[r2SCAN meta-GGA] CuBa2Se3 (P4/mmm): mean atomic volume = 29.8 Å³ per atom
[r2SCAN meta-GGA] FeWSi (F-43m): mean atomic volume = 13.9 Å³ per atom